At the r2SCAN+rVV10 level, 4H-SiC(11-20), clean before adsorbing 14.9 H nm⁻² (1.07 nm² cell) (remark: this method missed its lab check on level shifts) shows a valence-band maximum (VBM) of the upper half-slab on the absolute vacuum scale of -5.48 eV and a conduction band edge of the slab's upper half on the absolute (vacuum) scale of -2.12 eV. According to GGA-PBEsol, the nonpolar Pbcn phase of HfO2 with 3.12% cation-site Y and 1.56% anion-site H substitution (stress-free, one quasi-random Hf31YO63H cell) (remark: not checked against measurements) has a total energy relative to the ferroelectric orthorhombic phase (Pca21) of 72.3 meV per formula unit. At the HSE06 level, O interstitial near the amorphous HfO2/amorphous Al2O3 interface (4.9 Å into the amorphous Al2O3 from interface 1, bonded to 2 Al + 1 O at charge 0, bonded to 3 Al at charge -2) (remark: one site in one model; the defect moves or rebonds away from this site; its depth differs with its charge) shows a spin-only total magnetic moment of the supercell, charge state -1 of 1 μ_B, a nearest-neighbor distance of the O atom, to Al, charge state -1 of 1.777 Å, a net atomic charge on the O atom from IAO population analysis, charge state -1 of -0.91 e and a maximum Hirshfeld spin moment on a single atom (O), charge state -1 of 0.58 μ_B. According to HISS, a regular O atom near the interface of SiO2 on Si0.5Ge0.5(001) strained to Si (0.5 Å into the amorphous SiO2 from interface 2, total charge +1, reaction: H in a bond of the channel → H on the interface's O) (remark: one path at one site in one model; more than one step, with one saddle converged; not checked against measurements) has an Ea,fwd of 1.65 eV and an Ea,rev of 1.37 eV. According to RPBE, a single W adatom on a coherently strained Re bilayer on a substrate of Ru(0001) (remark: not checked against measurements; the added element's arrangement is assumed) has an activation energy for adatom hopping along the easiest direction of 0.406 eV. At the r2SCAN on HSE06 geometries level, Sc substituting for Mg adjacent to Ti substituting for Mg (Sc(Mg)–Ti(Mg)) in rock-salt magnesium monoxide (charge 0, spin 3/2, about C2v symmetry, nucleus: Ti with 6 O at 2.17 to 2.23 Å, part of the defect and with the most spin) (remark: transition-metal guests' couplings missed their lab check; much of the isotropic part may be the PAW potential's error; the orbital term is left out, and may be large; in a test radical the isotropic part was over 25% off the all-electron value) shows an A_iso(⁴⁷Ti) of 10.2 MHz. At the HSE06 ΔSCF on r2SCAN+rVV10 geometries level, an F atom (bonded to S, and to Hf of the surface) of intact adsorbed SF4 on non-crystalline HfO2 carrying 6.7 OH per nm² of surface (coverage 0.84 per nm²) (remark: its lab check passed, but had no case like this; one small patch, and a learned potential made the glass) shows a F 1s BE (vs. E_vac of the adsorbate-free surface, one-point calibration to experiment) of 690.05 eV. At the r²SCAN level, an In atom (bonded to 6 O; 3.52 Å from the defect) at an O vacancy with one H 3.2 Å away (charge -1; as H on metal; the missing O was bonded to 2 In, 1 Ga and 1 Zn; the metals nearest to the vacant site are Ga at 1.5 Å, In at 1.9 Å, In at 2.1 Å, Ga at 3.7 Å and In at 3.8 Å) in amorphous InGaZnO_x (In/Ga/Zn molar ratio 4/1/1) (remark: not checked against measurements; a learned potential made the glass; it may ionize in a larger cell; metals trap two of the electrons, and in HSE06 such forms are almost never as stable as charge +1; includes a lasting rearrangement of the glass; without the cell's charged background, about 0.2 eV higher per unit of positive charge; with the core hole its sign may differ) shows an In 1s BE shift (initial state only) vs. mean In BE of the defect-free film of -0.03 eV and an In 1s binding energy shift in the initial-state approximation, relative to the same atom without the defect of -0.10 eV. According to LAK ΔSCF on r2SCAN geometries, an O atom (neighbours Ga at 1.84 Å (which has 4 O), Ga at 1.89 Å (4 O), In at 2.18 Å (5 O); 3.05 Å from the defect) at an O vacancy holding one H (charge -1; as H on metal; the missing O was bonded to 1 In and 2 Ga; nearest metals In at 1.5 Å, Ga at 2.1 Å, Ga at 2.1 Å, In at 3.2 Å and Ga at 3.4 Å) in a-In-Ga-O (cation ratio In:Ga = 2:1) (remark: not checked against measurements; a learned potential made the glass; the structure isn't a minimum in HSE06; it may ionize in a larger cell; metals trap two of the electrons, and in HSE06 such forms are almost never as stable as charge +1; without the cell's charged background, about 0.2 eV higher per unit of positive charge) has an O 1s core-level binding energy shift relative to the O average in the defect-free film of 0.54 eV. According to r2SCAN on HSE06 geometries, Zr substituting for La adjacent to an O vacancy (Zr(La)–V(O)) in hexagonal lanthanum sesquioxide [P-3m1, #164] (charge -2, spin 3/2, on the O site with 4 La at a mean 2.39 Å, about C3v symmetry, nucleus: O with 4 La at 2.34 to 2.49 Å, 5.9 Å from the atom with the most spin) has a ¹⁷O quadrupolar coupling constant CQ of -0.65 MHz and an atomic spin population (Voronoi partitioning) of 0.006 electrons. At the rev-vdW-DF2 level, adsorbed F on the (111) surface of ferromagnetic Ni (the most weakly bound atom of an adsorbed layer of 10.5 F atoms/nm² (5 per cell), with the others left on the surface, most stable site) shows a lowest of the three vibrational frequencies of F (host atoms fixed) of 227 cm-1, a median of the three fluorine vibration frequencies in the rigid-lattice approximation of 261 cm-1 and a F vibrational frequency (highest of three modes, frozen lattice) of 361 cm-1. According to optB88-vdW//rev-vdW-DF2, Ni(CH2CHCH2)(CH2CCH2) adsorbed on Ni-terminated δ-Ni2Si(100) (axes b < a < c) precovered with 8.6 SiCl per nm² (1.05 nm² cell) (remark: the same calculation in rev-vdW-DF2 missed its lab check on clean surfaces; the surface itself rearranges; the layer rearranges into a lower form than its reference; an adsorbed state may be short-lived; it binds differently on the clean surface) has a change in E_ads with respect to the pristine surface (positive = less strongly bound) of 3.08 eV.